compound; case; method; remark; ΔE_diss(0 K) [eV]
the gas-phase dissociation GaMe(NEt2) → GaMe + NEt2; -; B2GP-PLYP-D3(BJ)//ωB97X-D3(BJ); not checked against measurements; 1.61
the gas-phase dissociation InCl2(SMe) → InCl2 + SMe; -; B2GP-PLYP-D3(BJ)//ωB97X-D3(BJ); not checked against measurements; 2.78
gas-phase dissociation GaMe2F → GaMeF + CH3; -; PBE0-D3(BJ)//ωB97X-D3(BJ); not checked against measurements; 3.11
the gas-phase dissociation PtMe2(cod) → PtMe2 + cod; cod: 1,5-cyclooctadiene; PBE0-D3(BJ)//ωB97X-D3(BJ); not checked against measurements; 2.58